Formula	Symmetry	Case	Method	Remark	Result
ordered Zr0.5Ti0.5O2	P-421m, No. 113	uniaxial ε_[001] = +2%, ε_⊥ = 0	TASK	-	electron band mass 4.34 mₑ
ordered Sn0.5Si0.5N	Ima2, No. 46	at 10 GPa	B1WC	-	calculated E_g 0.90 eV
C4H6	C2/m	-2.25% biaxial strain in the (001) plane	HISS	-	calculated E_g 6.60 eV
ordered PbSe0.5Te0.5	Pmn21, No. 31	-	rev-vdW-DF2	doubtful	electron band mass 0.14 mₑ
CoFeNi2	I4/mmm, No. 139	+2.4% biaxial (001) strain at constant perpendicular cell length	DFT-PBEsol	-	mean density of states in a window of roughly ±0.2 eV centred on E_F 0.747 states/eV per atom; average electron speed at the Fermi level 3.191 10⁵ m/s; spin polarisation near the Fermi level -59.12 %; maximum spin magnetic moment on a single atom 2.775 μ_B; strain energy per atom 16.75 meV per atom; half-trace of the in-plane stress tensor (compression negative) 10.68 GPa
AgAlCd2Se4	P1, No. 1	-	PET-OMat-S (machine-learned potential)	-	V/N 27.7 A^3/atom
Cd2Ge2SeTe3	P3m1, No. 156	-	MS-B86bl	doubtful: it includes the strain energy of another functional's geometry	ΔE_f -0.05 eV/atom
Al2As2In3N3	Cm, No. 8	-	rSCAN	doubtful: it includes the strain energy of another functional's geometry	ΔE_f -0.39 eV/atom
barium aluminum niobate	Fm-3m, No. 225	-	hybrid DFT (HSE06)	doubtful	harmonic mean of the directional hole effective masses 1.200 mₑ
CdI2-type silicon disulfide	-	under +2.25% shear between [0001] and [11-20]	vdW-DF2	-	strain energy per atom 0.231 meV per atom; stress in shear 0.164 GPa
AlSn	P-6m2, No. 187	-	DFT (LDA)	-	mean density of states in a window of roughly ±0.2 eV centred on E_F 0.530 states/eV per atom
CCoSc	P42/mmc, No. 131	collinear AFM, moments changing sign from one (110) plane to the next	DFT-PBEsol	-	V/N 12.6 A^3/atom
AlGa2P3	Cm, No. 8	at 4 GPa	DFT (r2SCAN)	doubtful	electron band mass 0.29 mₑ
BaPRu2Si	I4mm, No. 107	-	DFT (r2SCAN)	-	V/N 20.2 A^3/atom
BaNiSn2	Cmcm, No. 63	-	DFT (r2SCAN)	without LO-TO splitting	highest-frequency Γ mode without LO–TO splitting 193 cm^-1
SSe2TeW2	P3m1, No. 156	-	HSEsol	-	calculated minimum direct band gap 1.294 eV
ZrTiSnS6	R3	-	PET-MAD-S 1.6+D3(BJ) (machine-learned potential)	-	V/N 21.7 A^3/atom
TiMoAuAl5	Pmm2	-	hybrid DFT (HSE06)	-	calculated E_g 0.00 eV
Co5NiO8	F-43m, No. 216	-	MS0	-	calculated E_g 0.00 eV
AlCaGaNi2	I-4m2, No. 119	-	HSEsol	-	mean density of states in a window of roughly ±0.2 eV centred on E_F 0.414 states/eV per atom
SrGeF	R-3m	-	DFT (r2SCAN)	-	electron band mass 0.09 mₑ
Bi2Ir	C2/m, No. 12	-	TM	-	mean density of states in a window of roughly ±0.2 eV centred on E_F 0.508 states/eV per atom
MgSc3S	Cmmm	-	DFT-PBEsol	-	V/N 22.3 A^3/atom
BFe6Si2	P-62m, No. 189	-	DFT (r2SCAN)	-	incompressibility 204 GPa